{"formula": "Na3CrCl6", "sg": "P-31c", "xc": "MS1", "largest local magnetic moment (spin contribution) [Bohr magnetons]": 2.904}
{"formula": "Y5IrRhO12", "sg": "C2", "xc": "DFT (r2SCAN)", "largest local magnetic moment (spin contribution) [Bohr magnetons]": 0.905}
{"formula": "Zr6MnS2", "sg": "P31m", "case": "neutral S vacancy, 27-atom cell", "xc": "HISS", "largest local magnetic moment (spin contribution) [Bohr magnetons]": 3.389}
{"formula": "LiLa2ReO6", "sg": "P21/c", "xc": "MS0", "largest local magnetic moment (spin contribution) [Bohr magnetons]": 1.495}
{"formula": "pseudobrookite magnesium dititanate", "case": "Ta(Mg) defect, 1/6 substitution", "xc": "DFT (r2SCAN)", "largest local magnetic moment (spin contribution) [Bohr magnetons]": 0.434}
{"formula": "BaSrCuSi2O7", "sg": "P2_1", "xc": "AM05+U", "largest local magnetic moment (spin contribution) [Bohr magnetons]": 0.771}
{"formula": "GdCuO3", "sg": "Pnma", "case": "(100) surface plane, 12.5 Å thin film", "xc": "DFT (PBEsol)", "largest local magnetic moment (spin contribution) [Bohr magnetons]": 6.869}
{"formula": "CuSiF6 (copper silicofluoride)", "sg": "P-1", "xc": "DFT (r2SCAN)", "largest local magnetic moment (spin contribution) [Bohr magnetons]": 0.826}
{"formula": "Rb2AgCoCl6", "sg": "Fm-3m", "case": "neutral Ag vacancy, 40-atom cell", "xc": "DD-r2SCANH", "largest local magnetic moment (spin contribution) [Bohr magnetons]": 3.010}
{"formula": "ZnReF6", "sg": "R-3", "case": "(11-20) surface, 10.3 Å film", "xc": "DFT (PBEsol)", "largest local magnetic moment (spin contribution) [Bohr magnetons]": 1.668}
{"formula": "CdCoOS", "sg": "P4/nmm", "case": "(100) surface plane, 11.2 Å thin film", "xc": "hybrid DFT (HSE06)", "largest local magnetic moment (spin contribution) [Bohr magnetons]": 2.487}
{"formula": "VSn2", "case": "(0001)-oriented film, thickness ≈ 7 Å, Pb substituted for the outermost Sn", "xc": "TASK", "largest local magnetic moment (spin contribution) [Bohr magnetons]": 3.003}
{"formula": "LiMnF4", "sg": "P2_1/c", "case": "(010) surface plane, 7.0 Å thin film", "xc": "DFT (r2SCAN)", "largest local magnetic moment (spin contribution) [Bohr magnetons]": 3.439}
{"formula": "HoTlS2", "sg": "R-3m", "xc": "MS-PBEl", "remark": "not the ground state", "largest local magnetic moment (spin contribution) [Bohr magnetons]": 3.887}
{"formula": "MnRuNiGa", "sg": "F-43m", "case": "Ni(Ga)× defect, 32-site supercell", "xc": "DFT (PBEsol)", "largest local magnetic moment (spin contribution) [Bohr magnetons]": 3.050}
{"formula": "CsFeI2Br", "sg": "C2/m", "xc": "hybrid DFT (HSE06)", "largest local magnetic moment (spin contribution) [Bohr magnetons]": 3.524}
{"formula": "NaCuMnSe2", "sg": "Cm", "xc": "N12", "largest local magnetic moment (spin contribution) [Bohr magnetons]": 3.924}
{"formula": "MgVO2", "sg": "I4_1/amd", "xc": "r2SCAN-L", "largest local magnetic moment (spin contribution) [Bohr magnetons]": 2.452}
{"formula": "VInF3", "sg": "C2/m", "xc": "vdW-DF", "largest local magnetic moment (spin contribution) [Bohr magnetons]": 2.273}
{"formula": "La2SiO5", "sg": "P21/c", "case": "Hf substituting for La (7-fold site), 1 in 8", "xc": "DFT (PBEsol)", "remark": "doubtful: the result may have an error that comes from the set-up or the analysis", "largest local magnetic moment (spin contribution) [Bohr magnetons]": 0.084}
{"formula": "hexagonal gadolinium sesquioxide", "xc": "DFT (PBEsol)", "largest local magnetic moment (spin contribution) [Bohr magnetons]": 6.759}
{"formula": "CdMn2Br6", "case": "atomically thin sheet", "xc": "DFT (PBEsol)", "largest local magnetic moment (spin contribution) [Bohr magnetons]": 4.490}
{"formula": "rutile germanium(IV) oxide", "case": "Mo(Ge) defect, 1/8 substitution", "xc": "DFT (r2SCAN)", "remark": "doubtful: two programs disagree under PBEsol", "largest local magnetic moment (spin contribution) [Bohr magnetons]": 1.206}
{"formula": "Mn3Ga2Al", "sg": "Cmmm", "case": "(100) surface plane, 7.6 Å thin film", "xc": "DFT (r2SCAN)", "largest local magnetic moment (spin contribution) [Bohr magnetons]": 3.931}